Computed values

| crystal | case | theory | remark | result |
|---|---|---|---|---|
| bare Ru(0001) | reaction WF6 → WF5* + F*, 1.01 nm² cell, gas at 10 Pa | transition-state theory on r2SCAN+rVV10 | this method missed its lab check on sticking probabilities; a higher saddle may lie on the way | Arrhenius activation energy of the surface reaction starting from the adsorbed state at 250 °C 0.02 eV; log10 of the prefactor of the reaction from the adsorbed state in s⁻¹ at 250 °C 12.9; log k (base 10, k in s⁻¹) for the surface reaction from the adsorbed state at 250 °C 12.6; base-10 logarithm of the reverse rate coefficient in s⁻¹ at 250 °C 8.9; log10 of the site-normalized forward reaction rate in s⁻¹ at 250 °C, treating the reaction as irreversible 4.1 |
| amorphous SiO2 surface with an OH density of 4.1 nm⁻² | reaction O-H* + Hf(NO3)4 → O-Hf(NO3)3* + HNO3 at a full inhibitor layer of bis(dimethylamino)dimethylsilane (bound by SiMe2(NMe2)2 + H* → SiC4H12N* + C2H7N; 2.1 per nm²), A = 1.45 nm², P = 10 Pa | transition-state theory on r2SCAN+rVV10 | not checked against measurements; from a constrained structure, not a true saddle; one patch of a glass that a learned potential made; the slab has a lower form; with estimated vibrations | Arrhenius activation energy of the surface reaction starting from the adsorbed state at 250 °C 0.69 eV; log10 of the prefactor of the reaction from the adsorbed state in s⁻¹ at 250 °C 11.5; log k (base 10, k in s⁻¹) for the surface reaction from the adsorbed state at 250 °C 4.9; log10 of the reaction probability at 250 °C -8.8 |
| amorphous Si3N4 with 4.3 NH2 and 4.3 NH per nm² | reaction N-H* + Ru(EtCp)2 → N-Ru(EtCp)* + EtCpH (Ru(EtCp)2 = bis(ethylcyclopentadienyl)ruthenium) at a full inhibitor layer of butanal (bound by butanal → C4H8O*; 0.9 per nm²), 1.16 nm² cell, gas at 10 Pa | transition-state theory on optB88-vdW//r2SCAN+rVV10 | not checked against measurements; its edge-sharing tetrahedra may be unusually reactive; one patch of a glass that a learned potential made; the slab has a lower form; with estimated vibrations | Arrhenius activation energy of the surface reaction starting from the adsorbed state at 250 °C 2.26 eV; log k (base 10, k in s⁻¹) for the surface reaction from the adsorbed state at 250 °C -8.9; base-10 logarithm of the reverse rate coefficient in s⁻¹ at 250 °C 5.5; Arrhenius activation energy of the gaseous product's desorption step, 250 °C 1.19 eV; log10 k_des (k_des in s⁻¹) for the gaseous product at 250 °C 7.0; log10 of the reaction probability at 250 °C -15.8 |
| amorphous HfO2 with 6.7 OH per nm² | reaction [C5H7O2]* + Hf(NMe2)4 → NMe2* + [C5H7O2]Hf(NMe2)3* (Hf(NMe2)4 = tetrakis(dimethylamido)hafnium) at a full inhibitor layer of acetylacetone (enol) (bound by Hacac + OH* → C5H7O2* + H2O; 3.3 per nm²), 1.19 nm² cell, gas at 10 Pa | transition-state theory on rev-vdW-DF2//r2SCAN+rVV10 | not checked against measurements; from a constrained structure, not a true saddle; one patch of a glass that a learned potential made; with estimated vibrations | Arrhenius activation energy of the surface reaction starting from the adsorbed state at 250 °C 2.22 eV; log k (base 10, k in s⁻¹) for the surface reaction from the adsorbed state at 250 °C -12.7; log10 of the reaction probability at 250 °C -26.8 |